First-principles data

Ca4Bi2O (I4/mmm) was studied in DFT (PBEsol), where its calculated direct band gap equals 1.033 eV.

the lutetium oxide LuO3 (Cmcm) (-2% biaxial strain in the (001) plane) was studied in r2SCAN meta-GGA, where its lowest zone-center optical phonon frequency (negative if imaginary) equals -316.2 1/cm.

CSi5 (P3m1) (-1.6% biaxial strain in the (0001) plane) was studied in Tersoff (force field), where its V/N equals 15.9 Å3/atom.

Within r2SCAN+D4, the sodium copper carbide NaCuC2 (P4/mmm) (-1% biaxial strain in the (110) plane) (remark: without LO-TO splitting) is found to have an ω_max(Γ) of 2037 1/cm.

the titanium tungsten aluminum carbide Ti3W3Al2C4 (P-3m1) was studied in HSE06 hybrid DFT, where its V/N equals 12.3 Å3/atom.

the lithium barium strontium phosphide Li3Ba2SrP3 (R32) was studied in DFT (PBEsol), where its isotropic aggregate VP equals 4.580 km/s, its transverse acoustic velocity vT in polycrystalline form equals 2.686 km/s and its ΘD (elastic) equals 309.2 K.

Within SCAN+rVV10, the titanium cobalt silicide TiCoSi (P-62m) is found to have a calculated band gap of 0.00 eV.

Within PBEsol+DMFT, the manganese cobalt telluride MnCoTe (F-43m) (+3% uniaxial strain along [111]) is found to have a largest paramagnetic-state d-shell local moment at long times of 3.717 μ_B and a max. d-shell μ_inst of 3.831 μ_B.

Within HSE06 hybrid DFT, PtAg3 (Pm-3m) (+2% uniaxial strain along [001]) (remark: without LO-TO splitting) is found to have an ω_max(Γ) of 173 1/cm.

Within DFT (PBEsol), GeSSe2Sn2 (Cm) is found to have a Hill shear modulus of 26.66 GPa, a modulus of elasticity (Hill average) of 66.76 GPa, an ω_max(Γ) of the simulation cell of 218.1 1/cm, an alloy formation enthalpy from the P3m1 parent compounds Sn2GeSe3 and Sn2GeS3 of 4.482 meV/atom, a Poisson's ratio νH in the Hill approximation of 0.252 and an isotropic aggregate VP of 3.738 km/s.

Within HSE06 hybrid DFT, the Au-Zn compound AuZn (P-6m2) (on the lattice of AuAl) (remark: without LO-TO splitting) is found to have an ω_max(Γ) of 153 1/cm.

the hafnium tantalum niobium carbide Hf3Ta2NbC6 (P-3m1) was studied in HSE12+SOC, where its electronic density of states near the Fermi level (within about 0.4 eV) equals 0.220 states/eV per atom.

Within SCAN, the Ni-Sn compound NiSn2 (Fm-3m) (remark: doubtful: the k-mesh, or the interpolation on it, may be too coarse) is found to have an electronic density of states near the Fermi level (within about 0.4 eV) of 0.417 states/eV per atom.

the strontium palladium oxide Sr2PdO4 (Cmmm) was studied in SevenNet-l3i5 (machine-learned potential), where its formation energy from the elements equals -1.77 eV atom⁻¹.

Within DFT-LDA, AgAlSe2SiTe2 (C2) is found to have a V/N of 25.8 Å3/atom.

the Ta-Mo compound TaMo5 (Cmmm) was studied in r2SCAN meta-GGA, where its density equals 11.44 g/cc, its ⟨dNN⟩ equals 2.726 angstrom, its a-axis length equals 3.176 angstrom, its cell parameter along the b axis equals 13.46 angstrom, its length of lattice vector c equals 4.487 angstrom and its Ta-site bond length averaged over the 8 nearest neighbours equals 2.765 angstrom.

Ba3S2Te (P-3m1) was studied in DFT (PBEsol), where its bulk modulus K equals 41 GPa.

the sodium calcium tin bromide Na2CaSnBr6 (R3) was studied in r2SCAN meta-GGA, where its lowest zone-center optical phonon frequency (negative if imaginary) equals 48.92 1/cm, its average high-frequency dielectric constant equals 3.461, its polarization-averaged long-wavelength refractive index equals 1.860 and its Δn (ne − no) equals 0.003.

Within PET-MAD-S 1.6 (machine-learned potential), Nb2TiC3 (Immm) is found to have a V/N of 10.9 Å3/atom.

the Pd-Sn compound PdSn (P63/mmc) (on the lattice of AuSn) was studied in DFT (PBEsol), where its lowest zone-center optical phonon frequency (negative if imaginary) equals 66.59 1/cm, its ab-plane electron-phonon resistivity at 300 K equals 11.18 μΩ-cm, its c-axis resistivity due to electron-phonon scattering at 300 K equals 28.90 μΩ-cm, its λep equals 0.591 and its electronic mean free path ℓ at 300 K equals 7.490 nm.

Within DFT (PBEsol), monoclinic nickel diphosphide (-1.5% biaxial strain in the (010) plane) is found to have a lowest zone-center optical phonon frequency (negative if imaginary) of 98.01 1/cm, an average lattice thermal conductivity at 300 K of 26.10 W/m-K and a direction-averaged lattice contribution to the thermal conductivity at 300 K with every element isotopically pure of 26.72 W/m-K.

Within r2SCAN meta-GGA, CaKRbSe4Zn2 (Cm) is found to have a lowest zone-center optical phonon frequency (negative if imaginary) of 59.50 1/cm, an average high-frequency dielectric constant of 4.574 and a polarization-averaged long-wavelength refractive index of 2.139.

Within MGGAC, vanadium(IV) selenide (R3m) is found to have a maximum local spin moment of 1.164 μ_B.

Within DFT-LDA, the lead silicide Pb2Si3 (R-3m) (on the lattice of Sn2Si3) is found to have an electronic density of states near the Fermi level (within about 0.2 eV) of 0.057 states/eV per atom.

the Zn-Ag-Al compound Zn3Ag5Al4 (Cm) was studied in r2SCAN meta-GGA, where its bulk modulus K equals 102 GPa.

Within DFT (PBEsol), the cesium strontium thallium iodide CsSrTlI6 (P312) (on the lattice of CsSrInI6) (remark: without LO-TO splitting) is found to have an ω_max(Γ) of 135 1/cm.

AgCuFr2S4Ti (C222) was studied in PET-MAD-S 1.6+D3(BJ) (machine-learned potential), where its bulk modulus K equals 30 GPa.

Within r2SCAN+rVV10, the zirconium tungsten nitride Zr2WN3 (C2/m) is found to have a calculated band gap of 0.00 eV.

Within r2SCAN meta-GGA, rhombohedral potassium metaniobate is found to have an a-axis length of 5.680 angstrom, a length of lattice vector c of 6.984 angstrom, a density of 4.595 g/cc, a ⟨dNN⟩ of 2.067 angstrom, a shortest bond length from O to its first coordination sphere of 1.893 angstrom and a first-shell O bond distance (max.) of 2.141 angstrom. As measured, KNbO3 (rhombic, Amm2) has a density of 4.64 g/cm³.

Within r2SCAN meta-GGA, Ga4InP2Sb3 (R3m) (at 1 GPa) is found to have an electronic density of states near the Fermi level (within about 0.2 eV) of 0.028 states/eV per atom.

AlAsBN (Amm2) was studied in optB88-vdW, where its V/N equals 16.5 Å3/atom.

Al2GaP2Sb (I-4m2) (+2% biaxial strain in the (001) plane) was studied in PET-OMat-S (machine-learned potential), where its energy relative to the unstrained structure equals 5.633 meV/atom and its avg. in-plane stress (+ = tension) equals 1.867 GPa.